- tetragonal hafnium dioxide (HfO2) (P42/nmc), (100) surface, film 10.8 angstroms in thickness: WC electron affinity 2.06 eV; vs measured: HfO2 (phase not stated): electron affinity 2.7 eV
- tetragonal Pb5S4Se (I4/mmm), (110) surface, film 8.8 angstroms in thickness: r2SCAN (remark: doubtful: it includes the strain energy of another functional's geometry) surface energy 0.24 J/m²